transition-state theory on r2SCAN+rVV10 gives diethylzinc adsorbed on a full inhibitor layer of aniline (bound by aniline + OH* → C6H6N* + H2O; 4.2 per nm²), less one molecule per cell, on amorphous HfO2 with 6.7 OH per nm² (1.19 nm² cell) (remark: not checked against measurements; one patch of a glass that a learned potential made; with estimated vibrations) a Arrhenius activation energy of molecular desorption (250 °C) of 0.69 eV, a log10 of the prefactor of molecular desorption in s⁻¹ (250 °C) of 17.0, a log10 of the rate constant of molecular desorption in s⁻¹ (150 °C) of 8.8, a log10 of the rate constant of molecular desorption in s⁻¹ (250 °C) of 10.4 and a log10 of the rate constant of molecular desorption in s⁻¹ (350 °C) of 11.4.
transition-state theory on r2SCAN+rVV10 predicts that HfCl4 adsorbed on a full inhibitor layer of butyl(dimethylamino)dimethylsilane (bound by SiMe2(nBu)(NMe2) → SiC8H20N* + ½ H2; 1.9 per nm²), less one molecule per cell, on bare Ru(0001) (1.57 nm² cell) (remark: not checked against measurements; with estimated vibrations) has a Arrhenius activation energy of molecular desorption (250 °C) of 3.30 eV, a log10 of the prefactor of molecular desorption in s⁻¹ (250 °C) of 17.6, a log10 of the rate constant of molecular desorption in s⁻¹ (150 °C) of -21.7, a log10 of the rate constant of molecular desorption in s⁻¹ (250 °C) of -14.2 and a log10 of the rate constant of molecular desorption in s⁻¹ (350 °C) of -9.1.
transition-state theory on r2SCAN+rVV10 gives tetrakis(dimethylamido)hafnium adsorbed on a full inhibitor layer of acetic acid (bound by AcOH → C2H3O2* + ½ H2; 7.2 per nm²), less one molecule per cell, on clean Pt(111) (A = 1.67 nm² per cell) (remark: not checked against measurements; the inhibitors move aside, over an unknown barrier; with estimated vibrations) a Arrhenius activation energy of molecular desorption (250 °C) of 1.24 eV, a log10 of the prefactor of molecular desorption in s⁻¹ (250 °C) of 23.0, a log10 of the rate constant of molecular desorption in s⁻¹ (150 °C) of 8.1, a log10 of the rate constant of molecular desorption in s⁻¹ (250 °C) of 11.0 and a log10 of the rate constant of molecular desorption in s⁻¹ (350 °C) of 12.9.
transition-state theory on HSE06-D3(BJ)//r2SCAN+rVV10 predicts that triisobutylaluminium adsorbed on a full inhibitor layer of (dimethylamino)trimethylsilane (bound by SiMe3(NMe2) + H* → SiC3H9* + C2H7N; 0.7 per nm²) on methylated amorphous SiO₂ as a model for SiOCH, with 2.8 Si–CH₃ nm⁻² and 1.4 OH nm⁻² (A = 1.45 nm² per cell) (remark: not checked against measurements; one patch of a glass that a learned potential made; the slab may have a lower form; with estimated vibrations) has a Arrhenius activation energy of molecular desorption (250 °C) of 0.87 eV, a log10 of the rate constant of molecular desorption in s⁻¹ (150 °C) of 9.1, a log10 of the rate constant of molecular desorption in s⁻¹ (250 °C) of 11.1 and a log10 of the rate constant of molecular desorption in s⁻¹ (350 °C) of 12.4.
transition-state theory on ωB97M-V//r2SCAN+rVV10 predicts that MoO2Cl2 adsorbed on a full inhibitor layer of butylsilane (bound by SiH3(nBu) + H* → SiC4H11* + H2; 2.7 per nm²) on OH-terminated amorphous Al₂O₃ (7.2 OH nm⁻²) (A = 1.11 nm² per cell) (remark: not checked against measurements; one patch of a glass that a learned potential made; the slab has a lower form; with estimated vibrations) has a Arrhenius activation energy of molecular desorption (400 °C) of 0.83 eV, a log10 of the rate constant of molecular desorption in s⁻¹ (250 °C) of 10.1, a log10 of the rate constant of molecular desorption in s⁻¹ (400 °C) of 12.0 and a log10 of the rate constant of molecular desorption in s⁻¹ (550 °C) of 13.1.
transition-state theory on rev-vdW-DF2//r2SCAN+rVV10 predicts that bis(ethylcyclopentadienyl)ruthenium adsorbed on a full inhibitor layer of 1,2-ethanedithiol (bound by ethanedithiol + NH2* → C2H5S2* + NH3; 3.4 per nm²) on amorphous Si₃N₄ with 4.3×10¹⁴ cm⁻² NH₂ and 4.3×10¹⁴ cm⁻² NH (A = 1.16 nm² per cell) (remark: not checked against measurements; crowded by its periodic images; one patch of a glass that a learned potential made; the reference layer relaxed to a lower form; the slab has a lower form; with estimated vibrations) has a Arrhenius activation energy of molecular desorption (250 °C) of 0.59 eV, a log10 of the rate constant of molecular desorption in s⁻¹ (150 °C) of 11.2 and a log10 of the rate constant of molecular desorption in s⁻¹ (250 °C) of 12.6.
transition-state theory on optB88-vdW//r2SCAN+rVV10 gives MoCl5 adsorbed on a full inhibitor layer of imidazole (bound by imidazole → C3H3N2* + ½ H2; 6.1 per nm²), less one molecule per cell, on clean W(110) (A = 1.48 nm² per cell) (remark: not checked against measurements; each molecule is taken to wait as the bound ion; the adsorbed precursor is ionized, so this holds only at about one per cell; the inhibitors move aside, over an unknown barrier; with estimated vibrations) a Arrhenius activation energy of molecular desorption (400 °C) of 3.47 eV, a log10 of the rate constant of molecular desorption in s⁻¹ (250 °C) of -16.6, a log10 of the rate constant of molecular desorption in s⁻¹ (400 °C) of -9.1 and a log10 of the rate constant of molecular desorption in s⁻¹ (550 °C) of -4.4.
transition-state theory on optB88-vdW//r2SCAN+rVV10 gives bis(ethylcyclopentadienyl)ruthenium adsorbed on a full inhibitor layer of butanethiol (bound by BuSH + OH* → C4H9S* + H2O; 4.1 per nm²) on a-MoO₃ with 4.1 OH/nm² (Mo native oxide model) (A = 1.46 nm² per cell) (remark: not checked against measurements; one patch of a glass that a learned potential made; with estimated vibrations) a Arrhenius activation energy of molecular desorption (250 °C) of 1.10 eV, a log10 of the rate constant of molecular desorption in s⁻¹ (150 °C) of 5.2, a log10 of the rate constant of molecular desorption in s⁻¹ (250 °C) of 7.7 and a log10 of the rate constant of molecular desorption in s⁻¹ (350 °C) of 9.4.
transition-state theory on HSE06-D3(BJ)//r2SCAN+rVV10 gives bis(ethylcyclopentadienyl)ruthenium adsorbed on a full inhibitor layer of 3-hexyne (bound by hexyne + H* → C6H11*; 2.7 per nm²), less one molecule per cell, on amorphous WO₃ with 4.1 × 10¹⁴ OH/cm² (model of W native oxide) (A = 1.46 nm² per cell) (remark: not checked against measurements; one patch of a glass that a learned potential made; with estimated vibrations) a Arrhenius activation energy of molecular desorption (250 °C) of 0.91 eV, a log10 of the rate constant of molecular desorption in s⁻¹ (150 °C) of 7.3, a log10 of the rate constant of molecular desorption in s⁻¹ (250 °C) of 9.4 and a log10 of the rate constant of molecular desorption in s⁻¹ (350 °C) of 10.8.
transition-state theory on optB88-vdW//r2SCAN+rVV10 gives Mo(CO)6 adsorbed on a full inhibitor layer of thiophene (bound by thiophene → C4H3S* + ½ H2; 3.9 per nm²) on bare TiN(100) (1.78 nm² cell) (remark: not checked against measurements; its electronic state is in doubt; with estimated vibrations) a Arrhenius activation energy of molecular desorption (250 °C) of 0.56 eV, a log10 of the rate constant of molecular desorption in s⁻¹ (150 °C) of 9.7, a log10 of the rate constant of molecular desorption in s⁻¹ (250 °C) of 11.0 and a log10 of the rate constant of molecular desorption in s⁻¹ (350 °C) of 11.9.
transition-state theory on optB88-vdW//r2SCAN+rVV10 predicts that MoO2Cl2 adsorbed on a full inhibitor layer of pinacolborane (bound by HBpin → BC6H12O2* + ½ H2; 2.6 per nm²) on clean Mo(110) (A = 1.54 nm² per cell) (remark: not checked against measurements; its electronic state is in doubt; the adsorbed precursor is ionized, so this holds only at about one per cell; with estimated vibrations) has a Arrhenius activation energy of molecular desorption (400 °C) of 0.98 eV, a log10 of the rate constant of molecular desorption in s⁻¹ (250 °C) of 7.0, a log10 of the rate constant of molecular desorption in s⁻¹ (400 °C) of 9.1 and a log10 of the rate constant of molecular desorption in s⁻¹ (550 °C) of 10.4.
transition-state theory on ωB97M-V//r2SCAN+rVV10 gives tricarbonyl(2,3-dimethylbutadiene)ruthenium adsorbed on OH/H-terminated Si(100)-(2×1) (one of each per dimer, all OH on the same side of the dimer row) (A = 1.18 nm² per cell) (remark: not checked against measurements) a Arrhenius activation energy of molecular desorption (250 °C) of 0.62 eV, a log10 of the rate constant of molecular desorption in s⁻¹ (150 °C) of 10.7, a log10 of the rate constant of molecular desorption in s⁻¹ (250 °C) of 12.2 and a log10 of the rate constant of molecular desorption in s⁻¹ (350 °C) of 13.1.
transition-state theory on optB88-vdW//r2SCAN+rVV10 gives HfCl4 adsorbed on a full inhibitor layer of (dimethylamino)trimethylsilane (bound by SiMe3(NMe2) → SiC5H14N* + ½ H2; 2.0 per nm²) on clean Rh(111) (A = 0.99 nm² per cell) (remark: not checked against measurements; it binds more strongly between the inhibitors; its electronic state is in doubt; r2SCAN+rVV10's magnetism here may be an artefact; with estimated vibrations) a Arrhenius activation energy of molecular desorption (250 °C) of 0.75 eV, a log10 of the rate constant of molecular desorption in s⁻¹ (150 °C) of 7.5, a log10 of the rate constant of molecular desorption in s⁻¹ (250 °C) of 9.3 and a log10 of the rate constant of molecular desorption in s⁻¹ (350 °C) of 10.4.
transition-state theory on r2SCAN+rVV10 gives dicarbonyl(cyclopentadienyl)cobalt adsorbed on a full inhibitor layer of aniline (bound by aniline → C6H6N* + ½ H2; 2.0 per nm²) on clean Co(0001) (A = 1.47 nm² per cell) (remark: not checked against measurements; the inhibitors move aside, over an unknown barrier; with estimated vibrations) a Arrhenius activation energy of molecular desorption (250 °C) of 0.68 eV, a log10 of the prefactor of molecular desorption in s⁻¹ (250 °C) of 17.2, a log10 of the rate constant of molecular desorption in s⁻¹ (150 °C) of 9.0, a log10 of the rate constant of molecular desorption in s⁻¹ (250 °C) of 10.6 and a log10 of the rate constant of molecular desorption in s⁻¹ (350 °C) of 11.6.
transition-state theory on optB88-vdW//r2SCAN+rVV10 gives bis(ethylcyclopentadienyl)ruthenium adsorbed on a full inhibitor layer of aniline (bound by aniline → C6H6N* + H*; 2.7 per nm²), less one molecule per cell, on bare NiSi(010) surface, indexed in Pnma with b as the shortest axis (A = 1.13 nm² per cell) (remark: not checked against measurements; crowded by its periodic images; the slab has a lower form; with estimated vibrations) a Arrhenius activation energy of molecular desorption (250 °C) of 1.38 eV, a log10 of the rate constant of molecular desorption in s⁻¹ (150 °C) of 1.8, a log10 of the rate constant of molecular desorption in s⁻¹ (250 °C) of 4.9 and a log10 of the rate constant of molecular desorption in s⁻¹ (350 °C) of 7.1.
transition-state theory on r2SCAN+rVV10 predicts that bis(ethylcyclopentadienyl)ruthenium adsorbed on a full inhibitor layer of butanethiol (bound by BuSH → C4H9S* + ½ H2; 6.5 per nm²), less one molecule per cell, on bare NiAl(110) (0.92 nm² cell) (remark: not checked against measurements; the reference layer relaxed to a lower form; with estimated vibrations) has a Arrhenius activation energy of molecular desorption (250 °C) of 0.65 eV, a log10 of the prefactor of molecular desorption in s⁻¹ (250 °C) of 18.2, a log10 of the rate constant of molecular desorption in s⁻¹ (150 °C) of 10.5, a log10 of the rate constant of molecular desorption in s⁻¹ (250 °C) of 12.0 and a log10 of the rate constant of molecular desorption in s⁻¹ (350 °C) of 13.0.
transition-state theory on r2SCAN+rVV10 predicts that tris(acetylacetonato)ruthenium adsorbed on clean Cu(111) (A = 1.48 nm² per cell) (remark: a lower, reacted state exists) has a Arrhenius activation energy of molecular desorption (250 °C) of 1.17 eV, a log10 of the prefactor of molecular desorption in s⁻¹ (250 °C) of 21.0, a log10 of the rate constant of molecular desorption in s⁻¹ (150 °C) of 7.1, a log10 of the rate constant of molecular desorption in s⁻¹ (250 °C) of 9.8, a log10 of the rate constant of molecular desorption in s⁻¹ (350 °C) of 11.6 and a log10 of the rate constant of molecular desorption in s⁻¹ (450 °C) of 12.9.
transition-state theory on r2SCAN+rVV10 predicts that tetrakis(dimethylamido)titanium adsorbed on disordered RuO₂ adlayer on Ru(0001) with surface OH coverage of 3.8 per nm² (model of native RuOx on Ru) (A = 1.57 nm² per cell) (remark: not checked against measurements; includes a change of the surface's moments; includes a rearrangement of the surface; one patch of a glass that a learned potential made) has a Arrhenius activation energy of molecular desorption (250 °C) of 3.28 eV, a log10 of the prefactor of molecular desorption in s⁻¹ (250 °C) of 23.4, a log10 of the rate constant of molecular desorption in s⁻¹ (150 °C) of -15.7, a log10 of the rate constant of molecular desorption in s⁻¹ (250 °C) of -8.2, a log10 of the rate constant of molecular desorption in s⁻¹ (350 °C) of -3.1 and a log10 of the rate constant of molecular desorption in s⁻¹ (450 °C) of 0.5.
transition-state theory on optB88-vdW//r2SCAN+rVV10 predicts that bis(ethylbenzene)molybdenum adsorbed on wz-CoO(0001) with 5.7 bridging OH nm⁻², as a model of the native oxide on cobalt (A = 1.40 nm² per cell) (remark: not checked against measurements; this method nearly closes the oxide's gap) has a Arrhenius activation energy of molecular desorption (250 °C) of 1.12 eV, a log10 of the rate constant of molecular desorption in s⁻¹ (150 °C) of 5.0, a log10 of the rate constant of molecular desorption in s⁻¹ (250 °C) of 7.5, a log10 of the rate constant of molecular desorption in s⁻¹ (350 °C) of 9.3 and a log10 of the rate constant of molecular desorption in s⁻¹ (450 °C) of 10.5.